compound  symmetry  system  method  remark  result
CuC3NH4I  P-1  I vacancy (V_I), in equilibrium with the phases into which the crystal would decompose  r²SCAN+rVV10 with HSE06 band edges  further charges may be stable  formation energy with Fermi level at valence band top (charge +1) 0.18 eV; formation energy with Fermi level at valence band top (charge 0) 1.89 eV; formation energy with Fermi level at valence band top (charge -1) 3.48 eV
bismuth orthogermanate (Bi4Ge3O12)  I-43d  native O interstitial (O_i)  r²SCAN with HSE06 band edges  further charges may be stable  transition level above valence band (+1/0) 0.81 eV; transition level below conduction band (+1/0) 4.15 eV; transition level above valence band (0/-2) 1.86 eV; transition level below conduction band (0/-2) 3.10 eV
CuB2S4O16(-111)  P-1  terminated by a half-occupied layer of O over 2 O, B, O, a half-occupied layer of O and O  r²SCAN  -  outer atoms move out from slab middle (O) -0.43 Å
Y3Gd5O12(101)  I212121  terminated by GdO3 over 2 Gd and, on the other side, terminated by GdO2 over Y2O  r²SCAN  -  mean surface energy 1.26 J/m²; filled surface states above valence top 0.31 eV; empty surface states below conduction bottom 0.61 eV; mean tensile surface stress averaged over directions 0.3 N/m
ullmannite-type IrSbS(100)  -  terminated by SbS over Ir, from the bulk band edges  HSE  -  electron affinity 3.7 eV
LiBO2  I-42d  Mn on Li's site  r²SCAN with HSE06 band edges  further charges may be stable  emission width at 300 K (hole capture at charge 0) 0.81 eV
MgSb4Se7(0001)  P-3m1  terminated by Se over Sb and Se  r²SCAN+rVV10  -  mean surface energy 0.15 J/m²; cleavage energy 19.2 meV/Å²; mean tensile surface stress averaged over directions 0.2 N/m
brannerite-type magnesium metavanadate  C2/m  vanadium vacancy (Vac_V)  HSE  -  transition level above valence band (-1/-2) 3.08 eV; transition level below conduction band (-1/-2) 1.08 eV
tetragonal germanium(IV) oxide  -  Sb–As defect pair (Sb_Ge–As_Ge)  HSE  -  binding energy (positive if they attract) (As_Ge(+1) + Sb_Ge(+1) → As_Ge–Sb_Ge(+2)) -0.33 eV; binding energy (positive if they attract) (As_Ge(-1) + Sb_Ge(+1) → As_Ge–Sb_Ge(0)) 0.47 eV
CuAl2-type NiTa2  I4/mcm  neutral Ni vacancy (V_Ni), Ni-rich  r²SCAN  -  formation energy 2.9 eV
ScLuS2Cl2  Pmm2  -  HSE  -  calculated layer band gap 3.28 eV
Sr2FeMoO6  Fm-3m  (111) surface, ending in half a plane of Fe over SrO3  r²SCAN  -  tensile surface stress averaged over directions -1.0 N/m
antiferrodistortive strontium titanium trioxide  -  Ti vacancy (V_Ti)  HSE  sensitive to the host's soft mode; the perfect host can distort, which the reference lacks; the host may rearrange around v_Ti(0); v_Ti can rearrange into a lower defect  metastable transition level above valence band (0/-1) 1.36 eV; metastable transition level below conduction band (0/-1) 2.02 eV
La21Mn8C12Bi7  Fm-3m  neutral La vacancy (V_La), site 4a at 0 0 0, La-rich  r²SCAN  -  unrelaxed formation energy 1.46 eV; change of net moment 0.0 μB
C15 Cu2Mg(111)  -  terminated by a half-occupied layer of Mg over 3 Cu  r²SCAN  -  work function 3.7 eV
CaCr(PO4)2  C2/m  (001) surface, ending in half a plane of Ca over O  r²SCAN  -  tensile surface stress averaged over directions -0.6 N/m